Calculated properties

When orthorhombic Cd3SSe2TeZn [Amm2, no. 38] is calculated with B3PW91, the Cd3ZnSTe3–Cd3ZnSSe3 mixing energy (Amm2 endmembers as reference) is 25.14 meV/atom.

We ran vdW-DF-cx on monoclinic Cd3SSeTe2Zn [Pm, no. 6] (remark: doubtful: it includes the strain energy of another functional's geometry) and found that its Cd3ZnSTe3–Cd3ZnSSe3 mixing energy (Amm2 endmembers as reference) is 16.94 meV/atom.